DFT results

According to DFT (PBEsol), rhombohedral BaBiO$_{3}$ (ε_[0001] = -0.8%, uniaxial) has an energy relative to the unstrained cell of 0.390 meV/atom and a uniaxial stress, positive in tension of -0.995 GPa.

According to r2SCAN+D3(BJ), SrO$_{2}$ (space group Cmcm) (biaxial ε$_{∥}$ = +2%, (001) plane) has an energy relative to the unstrained cell of 5.652 meV/atom and a mean in-plane stress, positive in tension of 2.494 GPa.